Relaxed structures from a DFT study of the aqueous cleavage of the Ge-Si bond of Ge(SiH3)(OH)2-SiH3 (a cluster model of SiGe) by OH⁻; 4 further explicit waters

They can include metastable forms and fragments. Learned potentials proposed many of the starting structures.

The reactants' complex (1 Ge, 17 H, 7 O and 2 Si atoms, charge -1, singlet), relaxed in B3LYP-D4 in a continuum of water:
27
pbc="F F F"
O 0.649 -0.819 0.112
Ge 0.18 0.85 -0.255
O -1.483 1.15 0.493
Si -0.056 1.086 -2.643
Si 1.588 2.414 0.911
O -1.263 0.42 3.169
O 0.881 -1.32 2.652
O -1.12 -2.492 -0.791
O -3.177 -0.72 -0.677
O 2.788 -1.615 -1.225
H -0.399 -1.855 -0.455
H -0.501 -0.197 3.09
H -1.051 0.104 -3.148
H 1.249 0.82 -3.304
H -0.504 2.454 -3.013
H 1.055 3.797 0.802
H 1.682 2.045 2.348
H 2.952 2.385 0.322
H -1.407 0.716 2.24
H 1.732 -0.954 2.937
H 0.829 -1.124 1.654
H -2.48 -1.425 -0.748
H 2.727 -1.182 -2.089
H -0.868 -2.705 -1.702
H -2.148 0.537 0.096
H -3.827 -1.071 -0.049
H 1.973 -1.298 -0.726

The products' complex (1 Ge, 17 H, 7 O and 2 Si atoms, charge -1, singlet), relaxed in B3LYP-D4 in a continuum of water:
27
pbc="F F F"
O -1.564 -0.807 2.05
Ge -1.168 0.06 0.507
O -0.305 1.54 1.205
Si -3.252 0.744 -0.468
Si -0.011 1.685 -3.106
O -0.071 -0.851 -0.487
O 0.691 -3.154 0.512
O 2.487 -0.326 -0.464
O 2.121 0.528 2.148
O 0.888 -1.858 2.955
H 0.928 -2.402 2.133
H -0.05 2.161 0.504
H -4.241 0.999 0.609
H -3.043 1.987 -1.25
H -3.758 -0.325 -1.364
H -0.088 2.734 -4.154
H 1.247 0.918 -3.272
H -1.177 0.779 -3.237
H -0.029 2.332 -1.772
H 0.383 -2.283 0.096
H 1.53 -3.361 0.076
H 1.485 -0.48 -0.511
H 2.665 0.397 -1.083
H 2.418 0.237 1.253
H 1.273 0.983 1.94
H -0.749 -1.197 2.449
H 1.389 -1.039 2.729

An intermediate (1 Ge, 17 H, 7 O and 2 Si atoms, charge -1, singlet), relaxed in B3LYP-D4 in a continuum of water:
27
pbc="F F F"
O -1.018 -0.506 1.984
Ge -0.759 -0.848 0.037
O -1.263 0.917 -0.275
Si -2.554 -2.444 -0.039
Si 1.552 -1.398 0.369
O 0.648 1.122 3.239
O 0.444 2.679 0.934
O 2.368 2.495 -1.077
O 1.151 0.872 -2.999
O -0.359 -1.031 -1.955
H -1.924 -0.225 2.184
H -1.188 1.082 -1.228
H -2.056 -3.775 0.406
H -3.11 -2.598 -1.41
H -3.659 -2.043 0.874
H 2.424 -0.595 -0.525
H 2.009 -1.2 1.77
H 1.751 -2.834 0.028
H 0.023 0.472 2.792
H 0.639 2.215 1.78
H -0.208 2.078 0.494
H 1.921 1.916 -1.736
H 1.73 2.56 -0.33
H 0.562 0.152 -2.611
H 0.563 1.403 -3.556
H -1.166 -1.105 -2.487
H 1.482 0.639 3.337

An intermediate (1 Ge, 17 H, 7 O and 2 Si atoms, charge -1, singlet), relaxed in B3LYP-D4 in a continuum of water:
27
pbc="F F F"
O -1.694 -1.379 1.486
Ge -1.023 -0.022 0.546
O 0.387 0.574 1.519
Si -2.645 1.677 0.095
Si -0.103 1.762 -3.154
O -0.313 -0.764 -0.947
O 1.815 -1.195 3.008
O 1.867 1.929 -0.339
O 1.13 -3.054 -0.718
O 0.272 -3.226 1.919
H 0.633 -3.258 1.002
H 0.977 1.119 0.937
H -3.53 1.212 -0.996
H -3.428 1.917 1.332
H -1.913 2.901 -0.301
H 0.331 1.324 -4.547
H -1.599 1.856 -3.421
H 0.216 3.245 -3.297
H -0.084 -0.044 -1.603
H 1.309 -0.511 2.499
H 1.638 -0.999 3.94
H 1.288 1.765 -1.129
H 1.875 2.894 -0.241
H 0.665 -2.19 -0.86
H 2.074 -2.844 -0.777
H -1.016 -2.088 1.657
H 0.87 -2.599 2.39
